{"formula": "hydroxylated wurtzite ZnO(0001), with 5.6 bridging OH per nm²", "case": "etch step *Zn + *OH + HF(g) + HF(g) → *Zn-F + HF(g) + H2O(g) (HF turning OH into H2O, with a second HF as the proton's relay), 1.08 nm² cell", "xc": "rev-vdW-DF2//r2SCAN+rVV10", "remark": "not checked against measurements; a higher saddle may lie on the way; the polar slab has an unscreened field; the product is barely a minimum; the saddle covers only a later part of the step; the saddle covers only part of the step", "backward barrier from the surface-bound products [eV]": 0.02}
{"formula": "N vacancy near the interface of SiO2 on polar Al0.25Ga0.75N surfaces", "case": "5.9 Å into the Al0.25Ga0.75N from interface 2, the N face, (000-1), of Al0.25Ga0.75N against SiO2, total charge +2, reaction: H in the N vacancy → the vacancy + H on a nearby anion", "xc": "r2SCAN meta-GGA", "remark": "one path at one site in one model; the products have a lower arrangement; not checked against measurements", "reverse activation energy [eV]": 0.70, "ΔE = E_final − E_initial [eV]": 1.66}
{"formula": "regular silicon–oxygen bond near the interface of amorphous SiO2 on β-Ga2O3(-201)", "case": "1.7 Å into the amorphous SiO2 from interface 1, total charge 0, reaction: Si-O + HF → Si-F + H-O", "xc": "HISS", "remark": "one path at one site in one model; the bonds that change differ from those named; an end point may not be fully relaxed; the top is that of the reactants' approach, before the bond breaks; not checked against measurements", "reverse activation energy [eV]": 2.00}
{"formula": "α-cristobalite SiO2(101) with 4.9 single silanols per nm²", "case": "reaction Mg-O-H* + SiMe3(NMe2) → Mg-O-SiMe3* + HNMe2 (next cycle's ligand exchange; following O-H* + MgCp2 → O-Mg(C5H5)* + CpH and then O-Mg(C5H5)* + H2O → O-Mg(OH)* + CpH; the grafted Mg is bonded to two O and one OH of the surface), 1.63 nm² cell", "xc": "HSE06-D3(BJ)//r2SCAN+rVV10", "remark": "r2SCAN+rVV10 missed its lab check on barriers; a higher saddle may lie on the way; other bonds change too; the reference surface relaxed to a lower form; the saddle covers only part of the step; the starting fragment isn't quite the equation's", "backward activation energy from the adsorbed product complex [eV]": 1.25, "overall barrier for reaction and desorption, taken as the largest uphill energy difference from any earlier to any later state [eV]": 0.95}
{"formula": "an O vacancy near the interface of HfO2/SiO2 on Si0.75Ge0.25(001) strained to Si", "case": "0.3 Å into the Si0.75Ge0.25 from interface 1, the upper (001) face of Si0.75Ge0.25 against SiO2, total charge 0, reaction: Si-Si + H2S → Si-SH + H-Si", "xc": "HSE06 hybrid DFT", "remark": "one path at one site in one model; an end point may not be fully relaxed; more than one step, with one saddle converged; the path dips below its end; not checked against measurements", "reverse activation energy [eV]": 0.55}
{"formula": "β-Si3N4(0001) with 6.0 Cl and 6.0 NH per nm²", "case": "etch step (*N)2SiCl2 + HF(g) → (*N)SiCl2F + *NH (HF breaking the Si-N back bond; once the site has reacted with 1 HCl; the site also has a dative bond to *NH2), 1.50 nm² cell", "xc": "rev-vdW-DF2//r2SCAN+rVV10", "remark": "r2SCAN+rVV10 missed its lab check on barriers; a barrierless path may exist; includes the relief of any strain from the step before; other bonds change too", "reverse activation energy [eV]": 2.24}
{"formula": "(100) germanium with a 2×1 dimer reconstruction and every dimer atom singly Cl-terminated", "case": "etch step (*Ge)2GeCl2 + H2O(g) → (*Ge)GeCl2(OH) + *GeH (H2O breaking the Ge-Ge back bond; once the site has reacted with 1 Cl2), lateral cell size: 1.28 nm²", "xc": "rev-vdW-DF2//r2SCAN+rVV10", "remark": "r2SCAN+rVV10 missed its lab check on barriers; a higher saddle may lie on the way; includes the strain of a crowded layer; the saddle covers only a later part of the step; the saddle covers only part of the step", "reverse activation energy [eV]": 0.61}
{"formula": "a Si dangling bond (backed by two O and one Si) near the interface of SiO2 on Si0.75Ge0.25(110) strained to Si", "case": "1.4 Å into the amorphous SiO2 from interface 1, total charge 0, reaction: Si-H + HCl → Si-Cl + H2", "xc": "r2SCAN+rVV10", "remark": "one path at one site in one model; the products have a lower arrangement; not checked against measurements", "reverse activation energy [eV]": 1.64, "ΔE = E_final − E_initial [eV]": -0.37}
{"formula": "clean Si(001)-2×1 with +1.5% in-plane biaxial strain", "case": "reaction Al (second layer) + Si (top layer) → Al (top layer) + Si (second layer) (direct exchange between the top two layers; the two bonded atoms swap places directly, with no adatom or vacancy to help), 2.44 nm² simulation cell", "xc": "rev-vdW-DF2//r2SCAN+rVV10", "remark": "not checked against measurements; a bare dimer is flat rather than buckled in some state; on this stretched face a flat dimer may be lower", "reverse reaction barrier, largest minimum-to-saddle-point rise [eV]": 1.82}
{"formula": "clean surface of amorphous InGaZnO4", "case": "etch step *In + *OH + HBr(g) → *In-Br + H2O(g) (HBr turning OH into H2O, with its Br going to In; once the site has reacted with 1 HBr), in-plane supercell area: 1.16 nm2", "xc": "r2SCAN+rVV10", "remark": "not checked against measurements; one patch of a glass that a learned potential made; other bonds change too; the path doesn't form the gaseous product; the reference surface relaxed to a lower form", "backward barrier from the adsorbed product state [eV]": 1.30}
{"formula": "dangling-bond C adatom (over second-layer C, Si3 backbonds) near SiO2/4H-SiC on the polar faces", "case": "0.5 Å into the amorphous SiO2 from interface 1, the Si face, (0001), of 4H-SiC against SiO2, total charge 0, reaction: among the atoms of C• + H2O, a step that breaks Si-C and O-H and forms C-H", "xc": "HISS", "remark": "one path at one site in one model; a more direct path may be much lower; not checked against measurements", "reverse activation energy [eV]": 3.51}
{"formula": "Si(100)-(2×1), with one Br on each dimer atom", "case": "etch step (*Si)2(*SiBr)SiBr + Br2(g) → (*Si)2SiBr2 + *SiBr2 (Br2 breaking the Si-Si dimer bond), 1.18 nm² cell", "xc": "RPBE//r2SCAN+rVV10", "remark": "r2SCAN+rVV10 missed its lab check on barriers; a ligand bridges two atoms, which the equation doesn't show; a lower path may exist", "reverse activation energy [eV]": 0.34}
{"formula": "quarter-monolayer O on Pt(111), fcc hollow sites, (2×2) periodicity", "case": "reaction RuCp2 → C10H9Ru* + H* (dissociative adsorption), 1.07 nm² simulation cell", "xc": "rev-vdW-DF2//r2SCAN+rVV10", "remark": "r2SCAN+rVV10 missed its lab check on barriers; a higher saddle may lie on the way; its electronic state is in doubt; the saddle covers only a later part of the step; the saddle covers only part of the step", "reverse activation energy [eV]": 0.10}
{"formula": "a Ge dangling bond (backed by two Si and one Ge) near the interface of SiO2 on relaxed Si0.25Ge0.75(001)", "case": "1.4 Å into the Si0.25Ge0.75 from interface 1, total charge 0, reaction: Ge• + NH3 → Ge-NH2 + H", "xc": "LC-ωPBE", "remark": "one path at one site in one model; the bonds that change differ from those named; the released atom ends up bonded, not free; an end point may not be fully relaxed; the products have a lower arrangement; not checked against measurements", "reverse activation energy [eV]": 1.19}
{"formula": "hydroxylated monoclinic-phase HfO2(-111) at 2.3 terminal plus 2.3 bridging OH per nm²", "case": "reaction O-SiH(NMe2)2* + H2O → O-SiH(NMe2)(OH)* + HNMe2 (co-reactant's ligand exchange; following O-H* + SiH(NMe2)3 → O-SiH(NMe2)2* + HNMe2; the grafted Si is bonded to one O of the surface), computational cell spanning 1.31 nm^2", "xc": "RPBE//r2SCAN+rVV10", "remark": "r2SCAN+rVV10 missed its lab check on barriers; a higher saddle may lie on the way; the barrier may be largely the molecule's release from another site; the by-product is still bonded", "backward activation energy from the adsorbed product complex [eV]": 0.59}
{"formula": "bare β-Mo2N(001)", "case": "etch step *NH2 + *NH → *N + NH3(g) (NH3 forming from NH2 and a neighbouring NH; once the site has reacted with 3 HBr), 1.44 nm² cell", "xc": "r2SCAN+rVV10", "remark": "not checked against measurements; its electronic state is in doubt; other bonds change too; r2SCAN+rVV10's magnetism here may be an artefact; the initial surface may have a lower form; the surface is metastable, as it has a lower form", "backward barrier from the adsorbed product state [eV]": 1.51}
{"formula": "GaN(0001) with three F for every four top Ga atoms", "case": "etch step *GaF2 + HF(g) → *GaF2-F + H (on 1 N) (HF splitting its H-F bond), in-plane supercell area: 1.05 nm2", "xc": "rev-vdW-DF2//r2SCAN+rVV10", "remark": "not checked against measurements; other bonds change too; the polar slab has an unscreened field; the product isn't quite the equation's", "reverse activation energy [eV]": 0.57}
{"formula": "hydroxylated anatase TiO2(001) surface with a terminal OH density of 4.7 nm⁻²", "case": "reaction OH* + HCOOH → O2CH* + H2O (surface group's replacement), 1.28 nm² simulation cell", "xc": "HSE06-D3(BJ)//r2SCAN+rVV10", "remark": "not checked against measurements; a higher saddle may lie on the way; the saddle covers only a later part of the step; the saddle covers only part of the step", "backward barrier from the adsorbed products [eV]": -0.03}
{"formula": "•Si≡Si3 defect near the Al2O3/Si(001) interface", "case": "0.9 Å into the Si from interface 1, the upper (001) face of Si against Al2O3, total charge 0, reaction: Si-H → bare Si + H on a nearby anion", "xc": "HSE06 hybrid DFT", "remark": "one path at one site in one model; the atom ends bonded to another, not bare; this method missed its lab check", "reverse activation energy [eV]": 0.70, "ΔE = E_final − E_initial [eV]": -0.02}
{"formula": "H-covered AlN(0001) surface", "case": "reaction H2O(g) + H* → OH* + H2(g) (exchange with a surface group; the molecule's H atom bonds to the surface group's H atom, and the rest of the molecule stays on the surface) at a surface Al atom, θ_H = 0.75 ML, cell area 1.00 nm²", "xc": "ωB97M-V//r2SCAN+rVV10", "remark": "not checked against measurements; a higher saddle may lie on the way; the saddle covers only a later part of the step; the saddle covers only part of the step; the saddle may be that of another motion", "backward barrier from the adsorbed products [eV]": 0.01}
{"formula": "Re(0001) with 1.0 Br per nm² on its terrace", "case": "etch step *Re + *Br → ReBr(g) (the Re is an adatom, and takes Br from the terrace), 1.05 nm² cell", "xc": "RPBE//r2SCAN+rVV10", "remark": "not checked against measurements", "backward barrier from the adsorbed product state [eV]": 0.25}
{"formula": "O vacancy in the vicinity of the a-HfO2/a-La2O3 interface", "case": "0.5 Å into the amorphous La2O3 from interface 1, total charge 0, reaction: the O vacancy + H2 → 2 H on its cations", "xc": "r2SCAN meta-GGA", "remark": "one path at one site in one model; the H2 is bound to the site; a doubtful saddle; no saddle lies above both ends; not checked against measurements", "reverse activation energy [eV]": 2.39}